indium zinc oxide (amorphous, 1 In per 1 Zn), O atom (bonded to 3 In and 1 Zn at 2.04 to 2.22 Å), pristine, quenched model 3; LAK on r2SCAN geometries (remark: such values missed their lab check; a learned potential made the glass); ¹⁷O quadrupolar coupling constant C_Q -1.87 MHz
oxygen interstitial (O_i) in low-density amorphous InGaZnO4, density 5.53 g/cc, site with a peroxo group for q = 0, binding Zn (2.09 Å) and In (2.12 Å) through one O, Zn (2.14 Å) and In (2.15 Å) through the other; HSE06 (relaxed in HSE06) (remark: a learned potential made the glass; not checked against measurements, and a related check on crystals missed; one site in one model); effective U parameter (correlation energy) -0.60 eV
O_i in a-In-Ga-O (In:Ga = 1:1), at a site where it rests at charge 0 as a peroxide ion, with O bonded to Ga at 1.95 Å, and O bonded to Ga at 1.92 Å, Ga at 1.96 Å, Fermi level at the conduction band minimum, against ½O2; HSE06 (remark: a learned potential made the glass; not checked against measurements, and a related check on crystals missed; one site in one model); defect formation energy E^f[X^q] for q = 0 0.96 eV; defect formation energy E^f[X^q] for q = -2 -0.95 eV
gas-phase reaction W(CO)5(NMe3) → W(CO)5 + NMe3; CCSD(T)//PBE0-D3(BJ); ΔH_diss(298 K) of the bond 157.7 kJ mol⁻¹
an isolated pair of neutral Zr and Sb atoms, lowest electronic state found, classical scattering by the repulsive part of the potential, by centre-of-mass energy; scalar-relativistic MP2 (remark: not checked against measurements; less sure, as one determinant describes the pair poorly); momentum transfer cross-section σ_mt at a collision energy of 100 eV 5.48 Å²; momentum transfer cross-section σ_mt at a collision energy of 300 eV 3.41 Å²; momentum transfer cross-section σ_mt at a collision energy of 1000 eV 1.88 Å²; momentum transfer cross-section σ_mt at a collision energy of 3000 eV 1.01 Å²
gas-phase reaction Co(tmeda)Cl2 → Co(tmeda)Cl + Cl, tmeda: tetramethylethylenediamine; a collision-limit estimate on ωB97M-V//PBE0-D3(BJ) with Lindemann falloff (remark: not checked against measurements); log10 of an upper bound on the rate constant in s⁻¹ at 300 °C, in 100 Pa of N2 -20.9
reactant complex (RC) for Si(OCH3)3(CH2CH2CH3) + Si(O)(OSiH3)3 → Si(OCH3)3(CH2CH2CH2) + Si(OH)(OSiH3)3 in the gas phase, doublet; second reactant: a molecular model of a non-bridging oxygen, which is an Si-O radical; surface modeled: silica; ωB97X-D3(BJ); S − S(separated reactants) at 298 K and 1 bar -234.1 J/(mol K); sum of Hirshfeld charges on the atoms of the first reactant 0.12 e; N_α − N_β on the first reactant fragment 0.05
O-site vacancy in amorphous quaternary In–Ga–Zn–O, In:Ga:Zn = 10:1:1, E_F at CBM, ½O2 as reference state, 177-atom structure no. 1; r2SCAN (remark: a learned potential made the glass; not checked against measurements); combined formation (lowest) and long-range migration energy, E_f + E_b, in the +2 charge state 2.59 eV
asymmetric 33.6° grain boundary (-2 -13 5)/(-3 -3 2) (Σ33) in fcc Al; r2SCAN + Landauer transport (remark: this method missed its lab check); RA 0.405 fΩ m²; average reflection probability R for electrons incident from the (-2 -13 5) grain 37.3 %; average reflection probability R for electrons incident from the (-3 -3 2) grain 35.2 %; Landauer conductance per unit cross-sectional area 0.8950 ×10¹⁵ S/m²
amorphous InGaZnO4 with one added Tl atom, midgap Fermi level; PBEsol on r2SCAN geometries (remark: not checked against measurements; a learned potential made the glass; the cell was lower at charge +2, which isn't counted; charge or spin leaves the guest in some cells; this method may prefer other sites); most stable charge state 1 e
SiH3CH3 adspecies on the Si termination of tetragonal WSi2(112); detailed balance with unit sticking on r2SCAN+rVV10//rev-vdW-DF2 (remark: the same calculation in rev-vdW-DF2 missed its lab check on binding energies); log10 of the rate constant for desorption in s⁻¹ at 200 °C 11.7; log10 of the rate constant for desorption in s⁻¹ at 300 °C 12.1; log10 of the rate constant for desorption in s⁻¹ at 400 °C 12.4
Be-doped polar orthorhombic ZrO2 (Pca2₁) with Be on 3.12% of cation sites and charge-compensating vacancies on 1.56% of O sites, fully relaxed Zr31BeO63 supercell, one special quasi-random structure; r2SCAN+rVV10; unit-cell volume per cation site 33.93 Å³; average anion off-centering along the polar direction, relative to the fluorite sites 0.264 angstrom
Se site substituted by O2 in free-standing 2D 1T-SnSe2; r2SCAN+rVV10 (remark: the same atoms are lower as another defect; one charge is never the lowest in HSE06 (negative U); such values missed their lab check); E(2+/+) - E_VBM -0.07 eV; E_CBM - E(2+/+) 1.17 eV; vacuum-aligned ε(+2/+1) -6.41 eV
gas-phase dissociative ionization e⁻ + SiF(OMe)2 → SiF(OMe)⁺ + OCH3 + 2 e⁻; PBE0-D3(BJ)//ωB97X-D3(BJ) (remark: not checked against measurements); 0 K thermochemical threshold energy 12.14 eV
hafnium silicate in No. 141, nearest-neighbor B_Si–F_O pair, charge 0, Cs symmetry, local vibrational mode: the 2nd highest of 3; r2SCAN (remark: its lab check passed, but had no case like this; may lie within the host's longitudinal optical band); harmonic vibrational frequency shift on substituting ¹⁰B for the defect's ¹¹B 30.3 cm⁻¹
dimerized (100) face of Si0.5Ge0.5 (2×1 reconstruction, every dimer atom singly H-terminated), full inhibitor layer of aniline (bound by aniline → C6H6N* + H*, opening a bond of the surface), A = 1.22 nm², θ = 3.3 molecules nm⁻²; HSE06-D3(BJ)//r2SCAN+rVV10 (remark: r2SCAN+rVV10 missed its lab check on layers' densities and losses; this layer may not form); mean energy of reaction per molecule -0.61 eV; ΔE_r of re-attaching the weakest-held molecule -0.51 eV
Si2N2O in Cmc21, O on N's site next to a vacancy of Si, charge -3, C1 symmetry, further mode above the host's phonon bands: the highest of 2, largest on an N with 2 Si as neighbours; r2SCAN; vibrational frequency in the harmonic approximation 1281 cm⁻¹
In4AsP3 in No. 215, W_i center, atomically ordered alloy; DD-RSH-CAM (remark: a lower state may be missing; this method missed its lab check on levels); spectral width of the emission at T = 300 K (h⁺ capture, initial q = +1) 0.27 eV
monoclinic (P21/c) ZrO2 with Lu on 12.5% of the cation sites and compensating vacancies on 3.12% of the O sites, stress-free, one quasi-random Zr28Lu4O62 cell; r2SCAN+rVV10 (remark: not checked against measurements); Hill bulk modulus, B_H 166 GPa; G_H 87 GPa
gas-phase reaction Ir(acac)(CO)2 + NH3 → Ir(NH2)(CO)2 + Hacac, acac: acetylacetonato; PBE0-D3(BJ) (remark: not checked against measurements); ΔH(298 K) of reaction 125.1 kJ mol⁻¹; reaction entropy change at 298 K, 1 bar 53 J/(mol K)
migration of the H atom deeper into Mo at its (110) surface, H coverage 1.8 atoms/nm², from the most stable surface site to the most stable subsurface site up to 2.15 Å deep; BEEF-vdW on rescaled rev-vdW-DF2 geometries; overall classical barrier height (ZPE excluded) 1.48 eV
gas-phase dissociative electron attachment e⁻ + hfac → CF3CCHC(O)CF3⁻ + O, parent molecule: the neutral radical of the hexafluoroacetylacetonato ligand; ωB97M-V//ωB97X-D3(BJ) (remark: not checked against measurements); 0 K thermochemical threshold energy 2.31 eV
a free-standing (011) film of 8 cation layers cut from polar orthorhombic (Pca21) ZrO2, polar axis c, with 3 HCl taken up on each face per 38 Å² cell; PBEsol on r2SCAN+rVV10 geometries (remark: not checked against measurements); bulk energy of the parent phase with respect to monoclinic P21/c bulk 52.3 meV per cation
surface dissociation step Hf(NH2)Cl* + * → Hf(NH)Cl* + H* on Hf/N-terminated HfN(100); optB88-vdW//rev-vdW-DF2 (remark: the same calculation in rev-vdW-DF2 missed its lab check; the program warned about an electronic state; the barrier may be too low, as DFT didn't follow the whole path); activation energy from the adsorbed reactant 0.83 eV